DFT results

Ta2GaSi (tantalum gallium silicide) (R3m)
functional: HSE
frequency of the lowest Γ-point optical mode (negative values denote imaginary frequencies): 124.1 cm^-1

Sn3Si6C (Imm2), +3% biaxial strain in the (001) plane, other dimensions held
functional: r²SCAN
frequency of the lowest Γ-point optical mode (negative values denote imaginary frequencies): -169.2 cm^-1

L12 Pt3Pd
functional: PET-OMat-S (machine-learned potential)
frequency of the lowest Γ-point optical mode (negative values denote imaginary frequencies): 114.2 cm^-1

CoPt2Ni (P4/mmm)
functional: HISS
remark: doubtful
frequency of the lowest Γ-point optical mode (negative values denote imaginary frequencies): 118.3 cm^-1